DFT results

Within r2SCAN+U+rVV10, the (110) face of MnZrF₆·5H₂O in C2 is found to have a surface energy per unit area of 0.4 J/m^2.
The (113) face of ordered Hf₀.₅Ti₀.₅Pt₂Zn in P4/mmm was studied in r²SCAN, where its surface energy per unit area equals 1.8 J/m^2.
Within r2SCAN+U, the (121) face of VO in Pmmn is found to have a surface energy per unit area of 2.0 J/m^2.
The (110) face of Al₆Sb₄Te₃ in Imm2 was studied in r2SCAN+rVV10, where its surface energy per unit area equals 0.6 J/m^2.